Computed values

LDA run on Al4YN5(100) slab (C2/m), t_film = 17.4 Å finished: electron affinity χ = 5.3 eV
HSE06@PBE run on Sn3S4Se2, Se_{S} (q = 0) defect (site 3 of 4) in a sheet, periodic cell with 27 atoms (remark: doubtful) finished: electron affinity χ = 4.7 eV
r2SCAN+D3(BJ) run on NaH (Fm-3m), (110) surface, 6.8 Å film finished: electron affinity χ = 1.0 eV
PBEsol run on NaSbSeTe(11-20) slab (R3m), t_film = 8.4 Å finished: electron affinity χ = 3.5 eV